DFT results

TASK on r²SCAN+rVV10 geometries run on (001)-oriented polar orthorhombic Hf0.5Zr0.5O2 (space group Pca2_1) between short-circuited titanium-terminated TiN(111) electrodes, 8 cation planes thick, ordered alloy, rock-salt TiN strained to fit the film, abrupt single-domain model, polarization counted from cubic fluorite, with Ru in place of the metal of the electrode's first plane at its top interface, polarized toward the top interface (remark: not checked against measurements; the reference film became distorted at an interface) finished: shift of the top interface's electron barrier from the unmodified interface's = 2.57 eV
LDA on r²SCAN+rVV10 geometries run on MFM capacitor at V = 0 (film: Pca21 Hf0.5Zr0.5O2 (001), both electrodes: Mo (110)), 8 cation planes thick, ordered alloy, bcc Mo strained to fit the film, abrupt single-domain model, polarization counted from cubic fluorite, with Ta in place of the metal of the electrode's first plane at its top interface, polarized toward the top interface (remark: not checked against measurements) finished: shift of the top interface's electron barrier from the unmodified interface's = -0.24 eV